PBEsol predicts that Nb2IrZn in P4/mmm has a C13 of 143.8 GPa, a C33 of 275.9 GPa, a C44 of 135.0 GPa, a Drude plasma energy ħω_p averaged over directions of 5.963 eV, an ab-plane unscreened plasma frequency of 6.603 eV and an intraband plasma energy for polarisation parallel to the c axis of 4.414 eV.

PBEsol gives YInSe2 in R-3m a C13 of 28.83 GPa, a C33 of 80.61 GPa, a C44 of 29.48 GPa, a νH of 0.251, a vL (polycrystal) of 3.719 km/s and a transverse acoustic velocity vT in polycrystalline form of 2.145 km/s.

PBEsol predicts that Pt2RhAl in P4/mmm has a C13 of 191.3 GPa, a C33 of 356.2 GPa, a C44 of 143.0 GPa, a νH of 0.301, a vL (polycrystal) of 5.159 km/s and a transverse acoustic velocity vT in polycrystalline form of 2.752 km/s.

HSE03 predicts that Ir2CdAl in P4/mmm has a C13 of 158.1 GPa, a C33 of 267.0 GPa, a C44 of 119.2 GPa, a νH of 0.293, a vL (polycrystal) of 4.782 km/s and a transverse acoustic velocity vT in polycrystalline form of 2.586 km/s.

HSE06 gives Ba2CaAu in P4/mmm a C13 of 11.52 GPa, a C33 of 30.09 GPa, a C44 of 10.02 GPa, a νH of 0.269, a vL (polycrystal) of 2.559 km/s and a transverse acoustic velocity vT in polycrystalline form of 1.440 km/s.

HISS gives Sr2InO3F in P4/nmm a C13 of 70.77 GPa, a C33 of 169.0 GPa, a C44 of 21.53 GPa, a νH of 0.357, a vL (polycrystal) of 5.278 km/s and a transverse acoustic velocity vT in polycrystalline form of 2.490 km/s.

PBEsol gives Ta2AuAl in I4/mmm a C13 of 140.4 GPa, a C33 of 289.0 GPa, a C44 of 118.4 GPa, a Drude plasma energy ħω_p averaged over directions of 5.350 eV, an ab-plane unscreened plasma frequency of 5.934 eV and a direction-averaged resistivity scaling figure of merit (ρ0λ) of 11.61 10⁻¹⁶ Ω m².

LDA+U gives CsNaZnS2 in I-4m2 a C13 of 19.60 GPa, a C33 of 44.46 GPa, a C44 of 15.48 GPa, a νH of 0.267, a vL (polycrystal) of 3.767 km/s and a transverse acoustic velocity vT in polycrystalline form of 2.124 km/s.

PBEsol gives Ti2VSn in P4/mmm a C13 of 100.7 GPa, a C33 of 197.9 GPa, a C44 of 73.65 GPa, a Drude plasma energy ħω_p averaged over directions of 3.689 eV, an ab-plane unscreened plasma frequency of 3.671 eV and an intraband plasma energy for polarisation parallel to the c axis of 3.725 eV.

PBEsol gives KTaF6 in R-3m a C13 of 7.51 GPa, a C33 of 19.13 GPa, a C44 of 5.95 GPa, a νH of 0.367, a vL (polycrystal) of 2.220 km/s and a transverse acoustic velocity vT in polycrystalline form of 1.018 km/s.

PBEsol predicts that Ba3Y4O9 in R-3 has a C13 of 63.20 GPa, a C33 of 213.8 GPa, a C44 of 39.15 GPa, a νH of 0.308, a vL (polycrystal) of 5.631 km/s and a transverse acoustic velocity vT in polycrystalline form of 2.967 km/s.

PBEsol predicts that BaPdO3 in P6322 has a C13 of 61.81 GPa, a C33 of 232.5 GPa, a C44 of 38.08 GPa, a νH of 0.332, a vL (polycrystal) of 4.867 km/s and a transverse acoustic velocity vT in polycrystalline form of 2.442 km/s.